[HSE06] Al6Ga2Co [Immm, no. 71], (1 0 0) surface plane, slab thickness = 8.2 Å: calculated band gap E_g = 0.0 eV
[LDA] Ga2Mn2Se5 [P-3m1, no. 164], 2D form, 1 layer thick (remark: not the ground state): calculated band gap E_g = 0.0 eV
[HSE06] InCu2Lu2 [P4/mbm, no. 127]: calculated band gap E_g = 0.0 eV
[BEEF-vdW] CdMg2S2Te [Cm, no. 8]: calculated band gap E_g = 0.0 eV
[revPBE0] ReNa2RbO4 [I-4, no. 82]: calculated band gap E_g = 3.9 eV
[r²SCAN] W9V2Nb [Immm, no. 71]: calculated band gap E_g = 0.0 eV
[HSE12] BaCa3Ag4Se2Te2F4 [I4mm]: calculated band gap E_g = 2.1 eV
[PBEsol] Hf2N2Se [Immm, no. 71], (1 0 0) surface plane, slab thickness = 3.6 Å: calculated band gap E_g = 1.5 eV